## BiSb3SeSTe4, sheet
TPSS results
ionisation energy: 5.09 eV

## boron nitride, (110)-cut slab, around 9 angstroms thick, outermost boron swapped out for aluminum
HSE06@PBE results
ionisation energy: 3.80 eV

## α-quartz silica, (0001) surface plane, 9.2 Å thick film
HSE03 results
ionisation energy: 9.44 eV
lab value: SiO2 (amorphous): ionisation energy = 9.4 eV

## AlBN2, (11-20)-cut slab, ~8 Å thick ({110} of the parent cubic lattice)
GGA-PBE results
ionisation energy: 4.99 eV

## ScSbSTe2 [R3m, no. 160], isolated sheet, number of layers: 1
GGA-PBEsol results
remark: doubtful
ionisation energy: 4.11 eV

## BiSbTe3 [R3m, no. 160], isolated sheet, 2-layer slab
PBE+D3(BJ) results
remark: doubtful
ionisation energy: 4.85 eV

## monoclinic gallium telluride [C2/m, no. 12], isolated sheet, 2-layer slab
PBE+D3(BJ) results
remark: doubtful: the k-mesh, or the interpolation on it, may be too coarse
ionisation energy: 4.84 eV
lab value: GaTe (C2/m): ionisation energy = 4.95 eV

## BiSbSTe2 [R3m, no. 160], isolated sheet, 2-layer slab
PBE+D3(BJ) results
remark: doubtful
ionisation energy: 4.38 eV